[HSE06 on r2SCAN geometries] zinc oxide (ZnO) (space group P6₃mc), phosphorus on an oxygen site at an I1-type (0001) stacking fault, charge state -1 (remark: not checked against measurements): segregation energy (on the site nearest the fault plane, negative if bound, from the side of the polar fault on which the guest's energy is lower) = -0.064 eV
[r2SCAN meta-GGA] Ta (space group Im-3m), Rh on Ta's site at the top of the slip by 1/2[1-11] on (110) (remark: not checked against measurements): segregation energy (on the site nearest the fault plane, negative if bound) = 0.170 eV, segregation energy (on the lowest site near the fault, negative if bound) = 0.023 eV, change in the fault energy per 1% of sites (estimated for a dilute random solution) = 13.8 mJ/m²
[HSE06 on r2SCAN geometries] silicon (Si) (space group Fd-3m), interstitial Co atom at a coherent twin interface on the (111) plane, charge state +1 (remark: not checked against measurements): segregation energy (on the lowest site in the fault, negative if bound) = -0.007 eV, segregation energy (on the lowest site near the fault, negative if bound) = -0.010 eV
[r2SCAN meta-GGA] ruthenium (Ru) (space group Fm-3m), Zn substituting for Ru at the (111) coherent twin boundary (remark: not checked against measurements; the reference site may not be converged): segregation energy (on the site nearest the fault plane, negative if bound) = 0.129 eV, segregation energy (on the lowest site near the fault, negative if bound) = -0.085 eV
[HSE06 on r2SCAN geometries (VASP)] germanium (Ge) (space group Fd-3m), helium interstitial at an intrinsic-type stacking fault with (111) fault plane, charge state 0 (remark: not checked against measurements): segregation energy (on the lowest site in the fault, negative if bound) = -0.271 eV
[r2SCAN (VASP)] aluminum (Al) (space group Fm-3m), Se substituting for Al at the (111) coherent twin boundary (remark: not checked against measurements; the reference site may not be converged; a lower structure may be missing): segregation energy (on the site nearest the fault plane, negative if bound) = -0.080 eV
[RPBE on r2SCAN geometries] Cu (space group Fm-3m), Zr on Cu's site at the extrinsic stacking fault on (111) (remark: not checked against measurements): segregation energy (on the site nearest the fault plane, negative if bound) = -0.047 eV
[r2SCAN (VASP)] scandium trialuminide (Al₃Sc) (space group Pm-3m), Nb_Sc at the (111) APB, rigid-body shift (1/2)[1-10] (remark: not checked against measurements; the reference site may not be converged): segregation energy (on the site nearest the fault plane, negative if bound) = -0.419 eV, change in the fault energy per 1% of sites (of the Sc sites, estimated for a dilute random solution) = -5.0 mJ/m²
[RPBE on rescaled rev-vdW-DF2 geometries] one nickel atom incorporated on the silicon sublattice of ScSi at 2.1 Å below the scandium-terminated (010) face, axes c < a < b (remark: the same calculation in rev-vdW-DF2 missed its lab check on pure metals; reference state: run without spin, though it may be magnetic): segregation energy (from the like site 5.4 Å deep, negative if this site is favored) = -0.21 eV
[r2SCAN meta-GGA] silicon carbide (SiC) (space group F-43m), phosphorus at a substitutional carbon site at the extrinsic stacking fault on the (111) plane, charge state +1 (remark: not checked against measurements): segregation energy (on the site nearest the fault plane, negative if bound, from the side of the polar fault on which the guest's energy is lower) = 0.084 eV, segregation energy (on the lowest site near the fault, negative if bound, from the side of the polar fault on which the guest's energy is lower) = 0.034 eV
[RPBE on rescaled rev-vdW-DF2 geometries] B in place of one Ti atom 2.8 Å below the Si/Ti-terminated C54-TiSi2(131) surface, axes a < b < c, B relaxes off the site (remark: the same calculation in rev-vdW-DF2 missed its lab check on pure metals; a host atom moved far off its site; metastable, as the impurity lies lower away from the site; reference state: metastable, as the impurity lies lower away from the site): segregation energy (from the like site 4.6 Å deep, negative if this site is favored) = -0.61 eV
[PBEsol on rescaled r2SCAN geometries (VASP)] indium arsenide (InAs) (space group F-43m), Ge substituting for In at an intrinsic stacking fault (ISF) on (111), charge state +1 (remark: not checked against measurements; uncertain by about 0.005 eV from the potential step across the fault): segregation energy (on the site nearest the fault plane, negative if bound, from the side of the polar fault on which the guest's energy is lower) = 0.027 eV, segregation energy (on the lowest site near the fault, negative if bound, from the side of the polar fault on which the guest's energy is lower) = 0.001 eV
[r2SCAN+rVV10 on rescaled rev-vdW-DF2 geometries] substitutional O at a top-layer Ni site of the Ni-terminated δ-Ni₂Si(100) surface, O relaxes to an off-site position, axes chosen so that b < a < c (remark: the same calculation in rev-vdW-DF2 missed its lab check on pure metals): segregation energy (from the like site 4.4 Å deep, negative if this site is favored) = -2.25 eV
[r2SCAN (VASP)] gallium arsenide (GaAs) (space group F-43m), Sn substituting for Ga at an intrinsic stacking fault (ISF) on (111), charge state +1 (remark: not checked against measurements; uncertain by about 0.005 eV from the potential step across the fault): segregation energy (on the site nearest the fault plane, negative if bound, from the side of the polar fault on which the guest's energy is lower) = -0.037 eV
[RPBE on r2SCAN geometries] molybdenum (Mo) (space group Im-3m), S substituting for Mo at the unstable stacking fault for 1/2[1-11] slip on (110) (remark: not checked against measurements; the reference site may not be converged): segregation energy (on the site nearest the fault plane, negative if bound) = -1.085 eV
[PBEsol on r2SCAN geometries] tungsten (W) (space group Im-3m), Au substituting for W at the (112) coherent twin boundary (remark: not checked against measurements): segregation energy (on the site nearest the fault plane, negative if bound) = -0.462 eV, segregation energy (on the lowest site near the fault, negative if bound) = -0.726 eV